## Ge(100)-(2×1), with one H on each dimer atom, reaction BuSH → SBu* + H* (by S-H scission; BuSH = butanethiol), 1.28 nm² cell
optB88-vdW//r²SCAN+rVV10 results
remark: not checked against measurements
reaction energy from the separated reactants to the adsorbed products: -0.55 eV